{"formula": "InBSbAs", "sg": "Pmm2", "xc": "PET-OMat-S (machine-learned potential)", "formation enthalpy [eV/atom]": 0.3}
{"formula": "Si13C", "sg": "Imm2", "xc": "r²SCAN", "a [Å]": 3.734, "unit-cell edge length b [Å]": 26.29, "cell parameter along the c axis [Å]": 5.275, "mass per unit volume [g/cc]": 2.418, "mean NN distance [Å]": 2.224, "shortest Si–neighbor distance in the first coordination shell [Å]": 1.931}
{"formula": "TiTaNiCu2", "sg": "P4/nmm", "xc": "r2SCAN+rVV10", "remark": "doubtful", "D(E) averaged from about 0.2 eV below to about 0.2 eV above E_F [states/eV per atom]": 0.436}
{"formula": "Ti4InSiC2", "sg": "P-6m2", "xc": "LDA", "cell volume per atom [A^3/atom]": 13}
{"formula": "Zr4Co3NiSi4", "sg": "Pm", "xc": "r²SCAN", "D(E) averaged from about 0.4 eV below to about 0.4 eV above E_F [states/eV per atom]": 0.652}
{"formula": "MgCrBr6", "sg": "R-3", "xc": "PBEsol", "formation enthalpy [eV/atom]": -1.0}
{"formula": "Co2NiAg3", "sg": "P3m1", "case": "(0001)-plane biaxial strain: -1%", "xc": "EAM (force field)", "cell volume per atom [A^3/atom]": 14}
{"formula": "Nb4Co3Ni", "sg": "Amm2", "xc": "r²SCAN", "D(E) averaged from about 0.2 eV below to about 0.2 eV above E_F [states/eV per atom]": 0.949}